Simulation summary

At the r2SCAN+rVV10 level, Sc₇GaI₁₂ (space group R3̄, rhombohedral) shows a formation energy of -1.27 eV/atom. At the r²SCAN level, Sc₂Au₃ (space group I4/mmm, tetragonal) shows a formation energy of -0.86 eV/atom. According to r²SCAN, Ca₄In₃Sn (space group P4/mmm, tetragonal) has a formation energy of -0.60 eV/atom. At the r2SCAN+rVV10 level, Na6CdBr2Cl6 (space group Fm-3m) shows a formation energy of -1.90 eV/atom. According to r²SCAN, BaRu₃Sn₆ (space group Cmcm, orthorhombic) has a formation energy of -0.31 eV/atom. According to r²SCAN, CaLa₂NiPt₈ (space group R3̄m, rhombohedral) has a formation energy of -0.85 eV/atom. At the r²SCAN level, Cu₃Au₈Zn₂ (space group Cmmm, orthorhombic) shows a formation energy of -0.05 eV/atom. According to r2SCAN+rVV10, YBi₂Cu₂O₄S₂ (space group I4/mmm, tetragonal) has a formation energy of -1.60 eV/atom.